With HSE06, we obtain for Si substituting for Ga in Cu2InGaTe4 (space group I-42m) (1 in 4) (remark: doubtful: it includes the strain energy of another functional's geometry) a substitution energy of 1.9 eV.